First-principles data

At the r2SCAN+rVV10 level, Si dangling bond back-bonded to two Si and one O near the SiO2/Si(001) interface (1.2 Å into the Si from interface 1, total charge 0, reaction: Si• + H2 → Si-H + H) (remark: one path at one site in one model; the released atom ends up bonded, not free; the same calculation in HSE06 missed its lab check) shows an IS energy referenced to the separated reactants, neutral dangling bond and gas-phase H2 of -0.01 eV, a transition-state energy, E_TS, with the bare neutral dangling bond and H2 in the gas phase as the energy zero of 0.84 eV, an energy of the final state with respect to the neutral dangling bond plus free H2 of -0.40 eV and a reaction energy for infinitely separated reactants and products of 1.00 eV.
According to HISS, a near-interface C dangling bond backed by three Si, SiO2 on the polar faces of 4H-SiC, model 3 (0.8 Å into the 4H-SiC from interface 2, the C face, (000-1), of 4H-SiC against SiO2, total charge 0, reaction: C• + H2 → C-H + H) (remark: one path at one site in one model; the same calculation in HSE06 missed its lab check) has an IS energy referenced to the separated reactants, neutral dangling bond and gas-phase H2 of 0.21 eV, a transition-state energy, E_TS, with the bare neutral dangling bond and H2 in the gas phase as the energy zero of 0.89 eV, an energy of the final state with respect to the neutral dangling bond plus free H2 of 0.23 eV and a reaction energy for infinitely separated reactants and products of 0.10 eV.